DFT results

When gaseous RuH(PF3)3⁻ (singlet, anion of: hydridotris(trifluorophosphine)ruthenium) is calculated with ωB97X-D3(BJ), the ∠(P–Ru–P)_max is 124 deg.